{"compound": "baddeleyite-type hafnium oxide", "system": "Mg_Hf-V_O pair, net charge +1, electron spin 1/2, host O site with 3 bonds to Hf averaging 2.08 Å, symmetry close to C1", "method": "HSE06", "remark": "this charge is never the stable one", "total spin population on the Hf atoms [electrons]": -0.02, "total spin population on the Mg atoms [electrons]": 0.00, "total spin population on the O atoms [electrons]": 1.03}